DD-PBE0 + transition-state theory with r2SCAN prefactors run on H interstitial in amorphous Ga-Zn-O (Ga:Zn = 5:1), simulation cell of 174 atoms, sample ID 3 (remark: a learned potential made the glass; the activation energy is too high, to judge by measurements) finished: log10 of the defect diffusivity in cm²/s, charge +1, 100 °C = -20.2, log10 of the defect diffusivity in cm²/s, charge +1, 200 °C = -16.1, log10 of the defect diffusivity in cm²/s, charge +1, 300 °C = -13.5, log10 of the defect diffusivity in cm²/s, charge +1, 400 °C = -11.6
RPBE//rev-vdW-DF2 run on SiBr2 adsorbed on Si-terminated NbSi2(10-12) (remark: the same calculation in rev-vdW-DF2 missed its lab check on binding energies) finished: harmonic ΔG_ads at 200 °C, 10 Pa = 0.04 eV, harmonic ΔG_ads at 300 °C, 10 Pa = 0.30 eV, harmonic ΔG_ads at 400 °C, 10 Pa = 0.56 eV